Compound & Symmetry & Theory & Result & observed \\
\hline
francium lithium plutonium bromide (Fr₂LiPuBr₆) & #225 & r²SCAN+U & magnetization 0.16 T & - \\
iron rhodium fluoride (FeRhF₆) & #148 & r²SCAN+U & magnetization 0.60 T & - \\
D03 Fe₃Co & - & DFT-r2SCAN & magnetization 2.48 T; electron spin polarisation at ε_F -21 % & Fe3Co (phase not stated): saturation magnetisation 2.504 T (298 K) \\
rubidium lithium protactinium sulfide (RbLiPa₂S₅) & #140 & DFT-r2SCAN & magnetization 0.11 T & - \\
Fe₅Co₃ intermetallic & #10 & DFT-r2SCAN & magnetization 2.47 T; electron spin polarisation at ε_F -27 % & - \\
rubidium manganese thorium selenide (RbMnThSe₃) & #63 & r²SCAN+rVV10 & magnetization 0.27 T; electron spin polarisation at ε_F -100 % & - \\
calcium rhodium iridium oxide (Ca₂RhIrO₆) & #12 & DFT-r2SCAN & magnetization 0.21 T; electron spin polarisation at ε_F -99 % & - \\
Ag₃(AsO₄)₂ & #14 & DFT-r2SCAN & magnetization 0.066 T & - \\
Ni₃Rh₂ intermetallic & #71 & DFT-r2SCAN & magnetization 0.86 T; electron spin polarisation at ε_F -62 % & - \\
Ti₄TaCo₅ intermetallic & #123 & DFT-r2SCAN & magnetization 0.47 T; electron spin polarisation at ε_F 66 % & - \\
cesium magnesium plutonium selenide (Cs₂MgPu₂Se₆) & #12 & r²SCAN+rVV10 & magnetization 0.25 T & - \\
rubidium lithium silver chloride (RbLi₄Ag₃Cl₁₂) & #204 & DFT-r2SCAN & magnetization 0.054 T; electron spin polarisation at ε_F 100 % & - \\
rubidium palladium plutonium oxide (Rb₂PdPu₃O₁₂) & #12 & DFT-r2SCAN & magnetization 0.15 T; electron spin polarisation at ε_F 93 % & - \\
radium silver chloride (Ra₂AgCl₆) & #14 & r²SCAN+rVV10 & magnetization 0.044 T & - \\
titanium chromium cobalt germanide (Ti₄CrCo₁₀Ge₅) & #166 & DFT-r2SCAN & magnetization 0.58 T; electron spin polarisation at ε_F 100 % & - \\
CsCd2NpBr8 & P-3 & r²SCAN+rVV10 & magnetization 0.11 T & - \\
ordered YGa₀.₇₅Al₀.₂₅ & #25 & DFT-r2SCAN & magnetization 0.061 T; electron spin polarisation at ε_F 36 % & - \\
titanium iron gallium boride (Ti₂Fe₅GaB₂) & #127 & DFT-r2SCAN & magnetization 0.56 T; electron spin polarisation at ε_F -46 % & - \\
potassium strontium uranium sulfide (K₃Sr₂US₆) & #12 & r²SCAN+rVV10 & magnetization 0.035 T & - \\
CaHf₂Ir₃ intermetallic & #123 & DFT-r2SCAN & magnetization 0.006 T; electron spin polarisation at ε_F 7 % & - \\
ZnMn₃(P₂O₇)₂ & #14 & r²SCAN+U & magnetization 0.23 T & - \\
MgHf2ZrIr4 & R-3m & DFT-r2SCAN & magnetization 0.12 T; electron spin polarisation at ε_F -10 % & - \\
FePdPt₁₄ intermetallic & #38 & DFT-r2SCAN & magnetization 0.39 T; electron spin polarisation at ε_F -7 % & - \\
potassium sodium manganese bromide (K₄NaMn₃Br₁₂) & #229 & r²SCAN+U+rVV10 & magnetization 0.27 T; electron spin polarisation at ε_F 100 % & - \\